According to DFT (PBEsol), Cs2RuF2Br4 in I4/mmm has a net moment of 0.22 μB per atom.
According to DFT (PBEsol), the (10$\bar{1}$0) facet of Co$_{2}$NiGa$_{3}$ in No. 164 (7.0 Å slab) has a net moment of 0.04 μB per atom.
At the BEEF-vdW level, Fe$_{4}$Ni in No. 166 shows a net moment of 2.21 μB per atom. Experimentally, Fe0.8Ni0.2 (alloy) has a saturation moment per atom of 2.22 μB.
According to DFT (PBEsol), the (110) facet of Zr$_{5}$VRu$_{4}$ in No. 123 (9.1 Å slab) (remark: doubtful) has a net moment of 0.04 μB per atom.
At the DFT (r2SCAN) level, a thin film exposing the (010) face of TaRu (thickness ≈ 10 Å, Co substituted for the outermost Ru) shows a net moment of 0.40 μB per atom.
According to hybrid DFT (HSE06), Os2AlInO8 in P-1 (remark: doubtful) has a net moment of 0.17 μB per atom.
At the HSEsol level, the (110) surface of WFePt2 in P4/mmm (5.8 Å film) shows a net moment of 0.85 μB per atom.
At the TM level, MnPdAl$_{2}$ in No. 123 shows a net moment of 0.52 μB per atom.
At the DFT (PBEsol) level, a thin film exposing the (001) face of NbV$_{2}$Ga$_{2}$ (thickness ≈ 10 Å, indexed as {110} in the underlying tetragonal cell, Ti substituted for the outermost V) (remark: doubtful) shows a net moment of 0.06 μB per atom.
According to DFT (PBEsol), Ta$_{2}$VRh$_{3}$Ni$_{6}$ in No. 12 has a net moment of 0.02 μB per atom.
According to DFT (r2SCAN), copper chromium disulfide in No. 160 has a net moment of 0.75 μB per atom.
According to hybrid DFT (HSE06), the (010) facet of MnFe$_{2}$Co$_{3}$ in No. 65 (4.0 Å slab) (remark: doubtful: the cells may be in different spin or electronic states, so their differences needn't come from the stated change) has a net moment of 2.62 μB per atom.